Computed values

SnCu2Ag (F-43m, No. 216), constrained to the AgCu2Ga lattice by optB88-vdW → density of states within about 0.2 eV of the Fermi level 0.204 states/eV per atom, mean Fermi velocity 12.92 10⁵ m/s
AlB2-type yttrium diboride (P6/mmm, No. 191), (0001) plane strained biaxially by +2.4% by GGA-PBE → density of states within about 0.2 eV of the Fermi level 0.309 states/eV per atom, mean Fermi velocity 6.049 10⁵ m/s, energy relative to the unstrained cell 15.63 meV/atom, mean in-plane stress, positive in tension 8.715 GPa
Al4RhPt3 (R3, No. 146) by GGA-PBEsol → density of states within about 0.2 eV of the Fermi level 0.459 states/eV per atom
AgBiAsI (Pm), at 1.5 GPa by GGA-PBE → density of states within about 0.2 eV of the Fermi level 0.262 states/eV per atom
VMoS2Se2 (P-6m2, No. 187) by optB88-vdW → density of states within about 0.2 eV of the Fermi level 0.390 states/eV per atom, spin polarisation near the Fermi level -48.31 %, largest spin moment on one atom 0.691 μB
ordered NbAs0.25P0.75 (Cm, No. 8), (001)-plane biaxial strain: +3%, cell clamped out of plane by GGA-PBE (remark: doubtful) → density of states within about 0.2 eV of the Fermi level 0.165 states/eV per atom
BiGaNi6 (Pmm2, No. 25) by rSCAN → density of states within about 0.2 eV of the Fermi level 0.753 states/eV per atom
MoP (P-6m2) by GGA-PBE → density of states within about 0.2 eV of the Fermi level 0.382 states/eV per atom, mean Fermi velocity 6.317 10⁵ m/s
SnSi4C3Ge2 (R3m, No. 160), at a pressure of 2 GPa by WC → density of states within about 0.2 eV of the Fermi level 0.126 states/eV per atom
TiWS2Se2 (P3m1, No. 156), at a pressure of 6 GPa by vdW-DF-cx → density of states within about 0.2 eV of the Fermi level 0.312 states/eV per atom
CuCo (P3m1, No. 156), (0001) plane strained biaxially by -0.75% by GGA-PBE → density of states within about 0.2 eV of the Fermi level 0.693 states/eV per atom, spin polarisation near the Fermi level -52.03 %, largest spin moment on one atom 1.636 μB, energy relative to the unstrained cell 1.680 meV/atom, mean in-plane stress, positive in tension -2.967 GPa
AlCuNi (I4mm, No. 107), (100) plane strained biaxially by -2% by GGA-PBEsol → density of states within about 0.2 eV of the Fermi level 0.455 states/eV per atom, mean Fermi velocity 6.513 10⁵ m/s, energy relative to the unstrained cell -0.651 meV/atom